Calculated properties

The Si–Ge complex (Si_La–Ge_La) in hexagonal La2O3 [No. 164] (charge -1, spin 1/2, about C1 symmetry, nucleus: O with 1 Ge at 1.95 Å and 3 La at 2.40 to 2.43 Å, 1.95 Å from the atom with the most spin) was studied in r²SCAN on HSE06 geometries (remark: this charge is never the stable one; in a test radical the isotropic part was over 25% off the all-electron value), where its isotropic part of the ¹⁷O hyperfine tensor equals -9.39 MHz and its ¹⁷O dipolar hyperfine coupling T (A∥ = a_iso + 2T) equals -8.06 MHz.
Zr on Hf's site next to interstitial O in HfO2 [Pca21] (charge -1, spin 1/2, about C1 symmetry, nucleus: O with 1 O at 2.00 Å, 2 Hf at 2.06 to 2.07 Å and 1 Zr at 2.32 Å, part of the defect, 2.0 Å from the atom with the most spin) was studied in r²SCAN on HSE06 geometries (remark: this charge is never the stable one; the electron may be partly the host's own; in a test radical the isotropic part was over 25% off the all-electron value), where its isotropic part of the ¹⁷O hyperfine tensor equals -102 MHz and its ¹⁷O dipolar hyperfine coupling T (A∥ = a_iso + 2T) equals -60.0 MHz.
Al-site Ru in alpha-Al2O3 (charge 0, spin 1/2, about C3 symmetry, nucleus: O with 4 Al at 1.84 to 1.99 Å, 4.38 Å from the atom with the most spin, mean of 3 alike) was studied in HSE06, where its isotropic part of the ¹⁷O hyperfine tensor equals -1.31 MHz, its ¹⁷O dipolar hyperfine coupling T (A∥ = a_iso + 2T) equals -0.36 MHz, its oxygen-17 quadrupole coupling constant (QCC) equals 2.25 MHz, its quadrupolar asymmetry parameter ηQ equals 0.32, its spin density integrated over the atom's Voronoi cell equals 0.001 electrons and its integrated p spin density inside the atomic PAW sphere equals 0.001 electrons.
Mg on Hf's site next to Ti on Hf's site in HfZrO4 [Pc] (polar orthorhombic phase, Hf and Zr in alternate (001) planes, charge -1, spin 1/2, about C1 symmetry, nucleus: O with 1 Ti at 1.78 Å, 1 Zr at 2.22 Å and 1 Mg at 2.34 Å, 2.71 Å from the atom with the most spin) was studied in PBEsol on HSE06 geometries (remark: this charge is never the stable one), where its isotropic part of the ¹⁷O hyperfine tensor equals -4.37 MHz, its ¹⁷O dipolar hyperfine coupling T (A∥ = a_iso + 2T) equals -9.33 MHz, its oxygen-17 quadrupole coupling constant (QCC) equals -0.29 MHz and its spin density integrated over the atom's Voronoi cell equals 0.059 electrons.